DFT results

## InGaZnO4 in a low-density amorphous state at 5.53 g/cm³, Zn atom (neighbours O at 1.92, 1.96, 1.98 and 2.02 Å; nearest metal Zn at 2.95 Å), defect-free, quenched sample 6
HSE06 ΔSCF on r²SCAN geometries results
remark: not checked against measurements; a learned potential made the glass
Zn 2p XPS binding energy shift vs. the mean over Zn atoms in the defect-free film: 0.29 eV

## a-Si3N4 with an areal density of 4.3 per nm² for NH2 and 4.3 per nm² for NH, reaction NH2* + nPrCOOH → C4H7O2* + NH3 (nPrCOOH = butanoic acid), 1.16 nm² cell, gas at 10 Pa
transition-state theory on rev-vdW-DF2//r²SCAN+rVV10 results
remark: this method missed its lab check on sticking probabilities; its edge-sharing tetrahedra may be unusually reactive; one patch of a glass that a learned potential made; the slab has a lower form
Arrhenius activation energy of the reaction from the adsorbed state at 250 °C: 0.95 eV
lg(k/s⁻¹) for the reaction starting from the adsorbed state, 250 °C: 3.9
log10(k_rev/s⁻¹) at 250 °C: 6.2
log10 of the reactive sticking coefficient at 250 °C: -5.0

## C54 TiSi2 (space group No. 70), S-for-Si substitution (S_Si)
PBEsol results
remark: not checked against measurements
relaxation volume: -1.5 Å3
dE_f/dε for biaxial strain in the (001) plane, tension positive: 18 meV/%
strain derivative of the defect formation energy under uniaxial tension along [100]: 9 meV/%

## vacancy of Te beside a vacancy of Te across the layer in free-standing monolayer 2H-MoTe2
dielectric-dependent range-separated hybrid r²SCAN results
remark: such values missed their lab check
charge-state transition level (0/−1) referenced to the VBM: 1.40 eV
charge-state transition level (0/−1) under the CBM: 0.50 eV
(0/-1) charge transition level relative to the vacuum level: -4.00 eV

## ZrO2 (space group P42/nmc), Ce on Zr's site
r²SCAN with HSE06 band edges results
remark: less sure for a partly filled d or f shell; the host's gap may be too narrow; not checked against measurements
charge-state transition level (0/−1) referenced to the VBM: 3.99 eV
charge-state transition level (0/−1) under the CBM: 1.72 eV

## interstitial C at the asymmetric 33.6° grain boundary (-2 -13 5)/(-3 -3 2) (Σ33) in bcc Mo, site ranked 32 of 76 from the most stable by a learned potential, 0.72 solute atoms per nm²
PBEsol results
remark: not checked against measurements
segregation energy, E_seg = E(segregated) − E(most stable site in bulk Mo): -1.18 eV

## alpha-quartz SiO2 (space group P3221), P on Si's site next to interstitial O, in its lowest form at each charge
r2SCAN results
remark: not checked against measurements
relaxation volume in charge state +1 with the Fermi level at the valence band maximum: 6.7 Å3
relaxation volume in charge state +1 with the Fermi level at the conduction band minimum: 21.6 Å3
formation energy shift per percent of tensile biaxial (001) strain, q = +1, at EF = EV: 10 meV/%
dE_f/dε for uniaxial stress ∥ [100] (ε > 0 in tension, q = +1, EF = E_VBM, min. over orientations): -2 meV/%
strain coefficient of the formation energy (tension positive) for uniaxial loading along [100] with free lateral relaxation, most positive over orientations, charge +1, Fermi level at EV: 10 meV/%

## an isolated pair of neutral Si and Kr atoms, lowest electronic state found, positive if the Kr end is positive
scalar-relativistic r²SCAN results
μ(R = 0.5 Å): 1.01 D
μ(R = 0.6 Å): 2.29 D
μ(R = 0.7 Å): 3.14 D
μ(R = 0.8 Å): 4.08 D
μ(R = 0.9 Å): 4.80 D
μ(R = 1 Å): 4.67 D

## HfZrO4 (space group No. 2), C interstitial (C_i), an ordered alloy, with the pure elements as reservoirs
r²SCAN with HSE06 band edges results
remark: a lower state may be missing; not checked against measurements
defect formation energy E^f for a mid-gap Fermi level: 4.15 eV
most stable charge state with the Fermi level at midgap: 2 e

## brookite TiO2 with 4 Sc for Ti and 2 O vacancies in 8 formula units, lowest arrangement found, stress-free, space group P1
r²SCAN+rVV10 results
remark: not checked against measurements; the brookite cell is probably only metastable; the brookite cell is partly reconstructed; the brookite cell's phonons weren't tested
average length of the bonds to scandium: 2.095 Å
CN_eff(Sc): 5.7
average length of the bonds to titanium: 1.879 Å
CN_eff(Ti): 4.6

## 4H-SiC (space group No. 186), Ga-for-C substitution (Ga_C), 4H polytype, hexagonal (h) C site, charge -1, no free-carrier scattering, 1e20 defects/cm³, averaged over directions
HSE06 (partly with r²SCAN force constants) + T-matrix and Boltzmann transport results
remark: the same calculation in r2SCAN missed its lab check on dopants that give free carriers; the defect's scattering is probably a little low
lattice thermal conductivity κL at 200 K: 293 W/mK
lattice thermal conductivity κL at 400 K: 134 W/mK
lattice thermal conductivity κL at 600 K: 92.7 W/mK

## diamond (C), vacancy–H complex (V_C–H_i), charge 0, spin 3/2, about C3v symmetry, nucleus: C with 4 C at 1.49 to 1.55 Å, 1.49 Å from the atom with the most spin, mean of 6 alike
r²SCAN on HSE06 geometries results
remark: a state with opposed spins is lower; not HSE06's ground state; in a test radical the isotropic part was over 25% off the all-electron value
¹³C Fermi contact term a: -7.09 MHz
anisotropic ¹³C HFC A_aniso (A∥ = A_iso + 2A_aniso): 0.81 MHz

## reaction Ru(dmpd)2* → Ru(dmpd)* + dmpd* on Ru(10-15), dmpd: 2,4-dimethylpentadienyl
optB88-vdW//rev-vdW-DF2 results
remark: the same calculation in rev-vdW-DF2 missed its lab check; DFT didn't follow the whole path
activation energy (Ea) relative to the adsorbed reactant state: 0.15 eV
Ea,app (from the gas-phase reactant): -4.28 eV

## monoclinic HfO2 (space group No. 14), Ir-for-Hf substitution (Ir_Hf), net spin 1 μB at charge 0 and 0 μB at charge -1
DD-r²SCAN results
remark: such values missed their lab check
spectral width of the emission at T = 0 K (e⁻ capture, initial q = 0): 0.52 eV

## gas-phase dissociative electron attachment e⁻ + SiF4(NMe3) → SiF3(NMe3) + F⁻
r²SCAN-D4//ωB97X-D3(BJ) results
remark: not checked against measurements
0 K thermochemical threshold energy: 3.31 eV

## gaseous SiMe(SiH3), name: methyl(silyl)silicon
ωB97X-D3(BJ) results
q_Hirshfeld(central Si): 0.16 e
Hirshfeld partial charge on the methyl (Me) ligand: -0.09 e
Hirshfeld group charge q(silyl): -0.07 e

## SiO2/Si(001) (model 2), Si atom (bonded to 4 O at 1.61 to 1.63 Å; 4.9 Å into the amorphous SiO2 from the interface) in a stack
PBEsol ΔSCF on HSE06 geometries results
remark: atoms' shifts narrowly missed their lab check; one small model of the interface; the frozen core made Si's shifts 12% too large in test molecules; includes this model's interface dipole
Si 2p core-level shift with respect to the mean binding energy in the silicon interior: 3.97 eV
initial-state Si 2p core-level shift with respect to the average line position in the Si interior: 1.64 eV
final-state contribution to the Si 2p core-level shift relative to the mean line inside the silicon: 2.33 eV

## a-Al2O3/a-SiO2 interface with a nearby oxygen vacancy, 4.1 Å into the amorphous Al2O3 from interface 2, at a site bonded to 3 Al
TASK results
remark: one site in one model; a metastable level in HSE06; includes a wider rearrangement of the stack; the carrier is trapped on other atoms nearby; the same calculation in HSE06 missed its lab check
ε(+1/0) − E_VBM, a-Al2O3: 4.33 eV

## N at the Σ9 (221)[1-10] symmetric tilt grain boundary in fcc Rh, one solute atom per 0.87 nm²
RPBE results
remark: the same calculation in r2SCAN missed its lab check
min E_seg vs. interstitial solute in bulk Rh (E_seg < 0: segregation favored): -0.95 eV

## β-Ga2O3 twin boundary with twin plane (-101)
r2SCAN results
remark: from thin grains and few k-points, so it can be tenths of an eV off; the two grains' band edges are offset, which narrows the gap
calculated electronic band gap: 2.41 eV

## isolated neutral B–Zr atom pair, lowest electronic state found
scalar-relativistic r²SCAN results
energy difference ΔE between the second-lowest and lowest electronic configurations found at a separation of 1 Å: 0.33 eV
energy difference ΔE between the second-lowest and lowest electronic configurations found at a separation of 1.1 Å: 0.17 eV
energy difference ΔE between the second-lowest and lowest electronic configurations found at a separation of 1.2 Å: 0.89 eV
energy difference ΔE between the second-lowest and lowest electronic configurations found at a separation of 1.6 Å: 0.74 eV
energy difference ΔE between the second-lowest and lowest electronic configurations found at a separation of 1.8 Å: 0.02 eV

## Si0.5Ge0.5(100)-(2×1), with one H on each dimer atom, etch step (*Ge)(*GeH)(*Si)SiF + HF(g) + H2O(g) → (*Ge)(*Si)SiF2 + *GeH2 + H2O(g) (HF breaking the Si-Ge dimer bond, with H2O as the proton's relay), at a site where one Si atom starts bonded to F at 1.61, Si at 2.36, Ge at 2.39, Ge at 2.45 Å, 1.22 nm² cell
r²SCAN+rVV10 results
remark: one random arrangement of the alloy; the saddle covers only a later part of the step
Si-F separation at the saddle point (bond formed in the reaction): 1.67 Å
O-H separation at the saddle point (bond formed in the reaction): 1.01 Å
Ge-H separation at the saddle point (bond formed in the reaction): 2.16 Å
fluorine-hydrogen distance in the transition-state geometry, for the bond that breaks: 1.53 Å
oxygen-hydrogen distance in the transition-state geometry, for the bond that breaks: 1.03 Å
silicon-germanium distance in the transition-state geometry, for the bond that breaks: 3.37 Å

## bare TiN(100), reaction Et2S → C4H9S* + H* (by C-H scission, on the surface's metal atoms; Et2S = diethyl sulfide), 1.16 nm² cell, gas at 10 Pa
transition-state theory on optB88-vdW//r²SCAN+rVV10 results
remark: r2SCAN+rVV10 missed its lab check on sticking probabilities; assumes that the H is carried off; with estimated vibrations
log10 of the site-normalized net reaction rate in s⁻¹ at 150 °C, with competing channels neglected: -5.0
log10 of the site-normalized net reaction rate in s⁻¹ at 250 °C, with competing channels neglected: -3.7
log10 of the site-normalized net reaction rate in s⁻¹ at 350 °C, with competing channels neglected: -2.8
log10 of the site-normalized net reaction rate in s⁻¹ at 450 °C, with competing channels neglected: -2.2

## reaction H2* + Cl* → HCl* + H* on Al/Ni-terminated NiAl(110) precovered with 8.5 Cl per nm², 0.94 nm² cell
optB88-vdW//rev-vdW-DF2 results
remark: not checked against measurements
reaction energy relative to isolated adsorbed species, without coadsorbate interactions: 0.41 eV

## amorphous In-Zn-O with In:Zn = 1:3, Zn atom (with a share of the trapped electrons; neighbours O at 1.95, 1.97 and 2.10 Å; nearest metal Zn at 2.37 Å; 2.16 Å from the defect) at interstitial H (charge -1; as a hydroxyl; nearest metals Zn at 2.0 Å, Zn at 2.2 Å, Zn at 2.6 Å, In at 2.6 Å and Zn at 2.7 Å)
HSE06 ΔSCF on r²SCAN geometries results
remark: not checked against measurements; a learned potential made the glass; it may ionize in a larger cell; metals trap two of the electrons, and in HSE06 such forms are almost never as stable as charge +1; without the cell's charged background, about 0.2 eV higher per unit of positive charge
Zn 2p XPS binding energy shift vs. the mean over Zn atoms in the defect-free film: -0.80 eV

## a shorted capacitor of wurtzite ZnO (0001) between Si-ended NiSi2(111) electrodes, 8 cation planes thick, fluorite-type NiSi2 strained to fit the film, abrupt single-domain model
LDA on r²SCAN+rVV10 geometries results
remark: not checked against measurements; carriers spilled into the film in r2SCAN+rVV10, so barriers and fields reflect a pinned band edge, not the interface
out-of-plane internal field E_int in the film (positive if parallel to the polarization): 2.7 MV/cm

## hydroxylated wurtzite ZnO(0001) (5.6 bridging OH/nm²), band of the O-H stretch of OH bonded to three Zn (one mode per cell) at the reacting site after the step O-H* + MoO2Cl2 → O-MoO2Cl* + HCl, 1.1 nm² cell
rev-vdW-DF2 results
remark: such values missed their lab check in r2SCAN+rVV10; the slab has an unscreened polarization field; the product may have lower forms
harmonic frequency: 3651 cm⁻¹

## MnP-type IrSi (space group Pnma), r2SCAN structure, axes b < a < c
LAK results
remark: the lattice has imaginary phonons at 295 K in one or more functionals
Fermi velocity averaged over the Fermi surface: 5.03 ×10⁵ m/s

## N(CH3)2(ads) layer on MoSi2(110) (tetragonal phase, Mo/Si-term.), 1.25 nm² cell
rev-vdW-DF2 results
remark: not checked against measurements
mean energy of formation per adspecies at a surface density of 5.6 nm⁻², relative to CH4(g), NH3(g) and H2(g): 1.58 eV

## alpha-Al2O3 (space group No. 167), Ce-for-Al substitution (Ce_Al)
r2SCAN results
unpaired-spin count for q = +1: 0.0
unpaired-spin count for q = 0: 1
local magnetic moment on the Ce atom in charge state 0, within its PAW sphere: 0.96 μB

## mono-Cl-terminated Si(100)-(2×1) (one Cl bonded to each dimer atom), etch step (*Ge)SiCl3 + Cl(g) → *Ge• + SiCl4(g) (Cl• breaking the last Si-Ge back bond, from the Si side; once the site has reacted with 2 Cl2; Ge in place of three of the site's Si neighbours), 1.18 nm² cell
RPBE//r²SCAN+rVV10 results
remark: not checked against measurements; includes the strain of a crowded layer; other bonds change too
product desorption energy: -0.19 eV

## isolated neutral Ca–Ge atom pair, lowest electronic state found, classical scattering by the repulsive part of the potential, Ge striking Ca at rest, by laboratory energy
scalar-relativistic r²SCAN results
remark: not checked against measurements
nuclear stopping cross-section Sn(E) at E = 281 eV: 488 eV Å²
nuclear stopping cross-section Sn(E) at E = 844 eV: 855 eV Å²
nuclear stopping cross-section Sn(E) at E = 2812 eV: 1410 eV Å²
nuclear stopping cross-section Sn(E) at E = 8437 eV: 2110 eV Å²